First-principles data

PBEsol gives InCrFCl2 (P4/mmm) (spins parallel) a volume of 20.0 Å³ per atom.
rev-vdW-DF2 predicts that AsS2 (C2/m, monoclinic) (-1% uniaxial strain along [010]) has a volume of 22.8 Å³ per atom.